Computed values

* elemental silicon (Fd-3m), magnesium replacing silicon at the Shockley partial of 90° character, Burgers vector 1/6⟨112⟩, line along ⟨110⟩, glide plane (111), core structure: glide set, with the single-period reconstruction, one defect per 15.4 Å of line: r2SCAN dNN(Mg) at the dislocation core, q = 0 2.47 angstrom, q_Löwdin(Mg) at the dislocation core, defect charge q = 0 1.42 e, lowest-energy site to core center distance (q = 0) 1.1 angstrom, excess Voronoi cell volume in the defect-free core at its preferred segregation site (charge state 0) -1.2 %